Calculated properties

1. Au2 Hf1 In3 Ir1 Zr2 (space group Amm2, #38): r2SCAN density of states at the Fermi level with spin-orbit coupling 0.47 per eV per atom